DFT results

crystal; symmetry; theory; energy of formation [eV/atom]; measured
hexagonal Co3Th; P6_3/mmc; r²SCAN; 0.1; -
cubic CdAu2Tm; Fm-3m; r²SCAN; -0.7; -
monoclinic CrNb31Ge15B; Cm; PBEsol; -0.5; -
monoclinic Ag2Ge13O24; P2_1/c; r²SCAN; -1.6; -
cubic CaBa2TeO6; Fm-3m; HSE06; -2.4; -
monoclinic BeSiAs2; P2_1; HSE06; -0.3; -
monoclinic Hf5Sc2Ca3N10; C2/m; r²SCAN; -1.9; -
CaAu2HfO4; C2/c; r²SCAN; -2.3; -
trigonal Pt5RhY2; P-3m1; r²SCAN; -1.0; -
rhombohedral NbSnS2; R-3m; r2SCAN+rVV10; -0.9; -
orthorhombic Y3NTe3; Pnma; r2SCAN+rVV10; -1.8; -
monoclinic FeMoSi2; P2_1; r²SCAN; -0.2; -
trigonal Si33C31; P3m1; r²SCAN; -0.2; -
CsCo3O6; Cmcm; r²SCAN; -1.4; -
cubic Cu4PdY; F-43m; r²SCAN; -0.4; -
cubic BiAgSe2; Fd-3m; r²SCAN; -0.3; BiAgSe2 (P-3m1): formation enthalpy = -94.1 kJ/mol (298 K, EMF)